Calculated properties

[r2SCAN+rVV10] H₂S on TiN(111) capped by 1 ML O in the N lattice sites of the next layer, coverage 1.08 per nm², intact (remark: an idealized termination): shortest nonbonded distance from adsorbate S to surface Ti = 4.02 Å, largest change in S-H bond length on adsorption = 0.002 Å